[r²SCAN+rVV10] PbWSe4 (P2/m, #10) (remark: doubtful: it includes the strain energy of another functional's geometry): energy of formation = -0.28 eV per atom
[PBEsol] WO3 (Pm-3m, #221), (001)-plane biaxial strain: +1%: energy relative to the unstrained cell = 5.518 meV/atom, mean in-plane stress, positive in tension = 6.451 GPa